{"compound": "orthorhombic SrNa2SiTe4", "space_group": "I222", "method": "DFT-PBEsol", "electron effective mass m* [m0]": 0.36}
{"compound": "Ir2Sn2SeS", "space_group": "Pc", "system": "-2.4% biaxial strain in the (010) plane", "method": "r²SCAN+rVV10+SOC", "electron effective mass m* [m0]": 1.83}
{"compound": "rhombohedral yttrium gallium chloride (YGaCl6)", "space_group": "R-3", "method": "GLLB-SC", "electron effective mass m* [m0]": 1.02}
{"compound": "cubic strontium nitride hydride", "space_group": "Fd-3m", "system": "at the lattice parameters of Sr2NF", "method": "OFR2", "electron effective mass m* [m0]": 0.69}
{"compound": "cubic potassium hexabromostannate", "space_group": "Fm-3m", "system": "at the lattice parameters of K2SnCl6", "method": "DFT (LDA)", "electron effective mass m* [m0]": 0.18}
{"compound": "orthorhombic WGeO4", "space_group": "Pnna", "method": "DFT-PBEsol", "electron effective mass m* [m0]": 2.45}
{"compound": "moganite (silicon dioxide)", "system": "+3% strain along [100], no Poisson relaxation", "method": "DFT-r2SCAN", "electron effective mass m* [m0]": 0.50, "experimental value": "SiO2 (amorphous): electron mass 0.5 m_e (film, tunnelling effective mass, thermally grown thin oxide, Fowler-Nordheim tunnelling)"}
{"compound": "corundum-type indium(III) oxide", "method": "DFT-PBEsol", "electron effective mass m* [m0]": 0.15, "experimental value": "In2O3 (Ia-3): electron mass 0.3 m_e (density-of-states)"}
{"compound": "trigonal Na2Ta2Se3S", "space_group": "P3m1", "method": "DFT-HSE06", "electron effective mass m* [m0]": 0.46}
{"compound": "monoclinic TaNO", "space_group": "C2/m", "system": "-0.8% biaxial strain parallel to (100)", "method": "DFT-PBEsol", "remark": "doubtful", "electron effective mass m* [m0]": 0.79}
{"compound": "K7Au5Sb4O16", "space_group": "P2", "method": "DFT-r2SCAN", "electron effective mass m* [m0]": 0.56}
{"compound": "In3ScO6", "space_group": "R-3", "system": "+1.8% shear strain between [11-20] and [0001]", "method": "DFT-r2SCAN", "electron effective mass m* [m0]": 0.27}
{"compound": "triclinic C4H8N3O4P", "space_group": "P1", "system": "at a pressure of 4.5 GPa", "method": "DFT (LDA)", "remark": "doubtful", "electron effective mass m* [m0]": 1.99}
{"compound": "tetragonal tin titanium oxide (Sn2TiO4)", "space_group": "P42/mbc", "system": "+3% biaxial strain parallel to (001)", "method": "DFT-r2SCAN", "electron effective mass m* [m0]": 1.17}
{"compound": "trigonal Sn2Pb2SSe3", "space_group": "P3m1", "system": "at a pressure of 1.5 GPa", "method": "DFT (LDA)", "electron effective mass m* [m0]": 0.21}
{"compound": "In2Se5", "space_group": "Cc", "system": "-3% uniaxial strain along [100], other dimensions held", "method": "HLE16", "electron effective mass m* [m0]": 0.67}
{"compound": "HgF2", "space_group": "P42/mnm", "method": "MS-B86bl", "electron effective mass m* [m0]": 0.38}
{"compound": "trigonal B3NP2", "space_group": "P3m1", "method": "DFT-r2SCAN", "electron effective mass m* [m0]": 0.38}
{"compound": "orthorhombic rubidium silver hafnium sulfide (Rb2Ag2HfS4)", "space_group": "C222", "method": "DFT-HSE06", "electron effective mass m* [m0]": 0.37}
{"compound": "tetragonal Be2GeSiAs4", "space_group": "I-4", "method": "DFT-PBEsol", "electron effective mass m* [m0]": 0.30}
{"compound": "orthorhombic indium gallium sulfide (InGaS3)", "space_group": "Cmc21", "system": "-1.2% biaxial strain parallel to (010)", "method": "r²SCAN+D3(BJ)", "electron effective mass m* [m0]": 0.26}
{"compound": "YCrO3", "space_group": "Pnma", "system": "+1.6% uniaxial strain along [100], other dimensions held", "method": "r²SCAN+rVV10", "remark": "not the ground state; doubtful: the result may have an error that comes from the set-up or the analysis", "electron effective mass m* [m0]": 1.59}
{"compound": "cubic barium fluorosilicate", "space_group": "Fm-3m", "method": "DFT-r2SCAN", "electron effective mass m* [m0]": 0.63}
{"compound": "tetragonal RaAgSF", "space_group": "P4/nmm", "system": "+3% strain along [001], no Poisson relaxation", "method": "DFT-PBEsol", "electron effective mass m* [m0]": 0.25}